DFT results

* CsKNaP (P3̄m1): r²SCAN volume 35.0 Å³ per atom
* ScTaZn₄ (P6₃mc): PET-OMAD-S (machine-learned potential) lowest optical phonon at the zone centre (negative if imaginary) 77.29 cm⁻¹